compound	space group	system	functional	remark	result
gaseous N2F2	-	name: difluorodiazene	ωB97M-V//ωB97X-D3(BJ)	-	F 2p contribution to the orbital occupied by the extra electron in the fragmented anion 87 %; N 2p contribution to the orbital occupied by the extra electron in the fragmented anion 10 %; square root of the mean-square radius of the fragmented anion's excess-electron orbital 2.4 angstrom
gaseous MoH(CO)4	-	name: tetracarbonylhydridomolybdenum	ωB97M-V//ωB97X-D3(BJ)	not checked against measurements; spin-contaminated	vertical ionization energy 7.78 eV
rock-salt Ga$_{0.75}$Sc$_{0.25}$N doped with 8.33 at.% Gd (cation basis)	-	fully relaxed, single Ga$_{32}$Sc$_{12}$Gd$_4$N$_{48}$ SQS	LDA	the same calculation in r2SCAN+rVV10 missed its lab check	energy relative to the wurtzite phase 379.9 meV per formula unit
a-Al$_2$O$_3$ (7.2 OH/nm²)	-	MoCl5 adsorbed on a full inhibitor layer of methanesulfonic acid (bound by MeSO3H + OH* → CH3SO3* + H2O; 3.6 per nm²), less one molecule per cell,, supercell area 1.11 nm², p$_{gas}$ = 10 Pa	transition-state theory on r2SCAN+rVV10	not checked against measurements; one patch of a glass that a learned potential made; the adsorbed precursor has a lower state, perhaps behind a barrier; the slab has a lower form; with estimated vibrations	log10 θ$_{eq}$ of the intact molecule at 400 °C, neglecting reactions -4.9
In$_2$O$_3$ (cubic, Ia-3) with 4.17% F occupancy of the O sublattice (1.9×10²¹ cm⁻³)	-	neutral dopants in a periodic supercell, undoped r2SCAN lattice parameters, without SOC	LAK on r2SCAN geometries	the same calculation in HSE06 missed its lab check	calculated ΔE$_g$ on doping (host-like band edges) -0.076 eV
diamond cubic Si	Fd-3m	interstitial Sc, charge +1, spin 1, about C3v symmetry, nucleus: Si with 4 Si at 2.35 to 2.36 Å, 5.97 Å from the atom with the most spin, mean of 3 alike	DD-PBE0 on HSE06 geometries	the ground state is unsure; the isotropic part lacks core polarization	²⁹Si isotropic hyperfine coupling constant -9.42 MHz; ²⁹Si anisotropic hyperfine parameter b (with A∥ = a + 2b) -0.18 MHz
amorphous oxide with a metal composition of In:Ga:Zn = 2:3:1	-	In atom (neighbours O at 2.10, 2.12, 2.22, 2.25 and 2.64 Å; H at 1.79 Å; nearest metal Ga at 3.25 Å; 1.79 Å from the defect) at interstitial H (charge -1; as H on metal; nearest metals In at 1.8 Å, Ga at 1.8 Å, Zn at 2.8 Å, Ga at 3.0 Å and In at 3.1 Å)	HSE06 on r2SCAN geometries	such values missed their lab check, which had only other elements; a learned potential made the glass; usually not the lowest form at this charge	C_Q(¹¹⁵In) -309 MHz; asymmetry η$_Q$ of the quadrupole coupling tensor 0.17
Si$_4$O$_5$N$_2$ on (001)-oriented Si	-	Si dangling bond (backed by three Si, a model of the Pb1 centre) near the interface, 1.0 Å into the Si from interface 2, total charge +1, reaction: Si-H + H in a bond of the channel → bare Si + H2	r2SCAN + transition-state theory with a kT/h prefactor	one path at one site in one model; the H2 is bound to the site; the reactants have a lower arrangement; the same calculation in HSE06 missed its lab check	base-10 logarithm of the zero-point-corrected forward rate in s⁻¹ at 125 °C 6.9; base-10 logarithm of the zero-point-corrected forward rate in s⁻¹ at 400 °C 9.6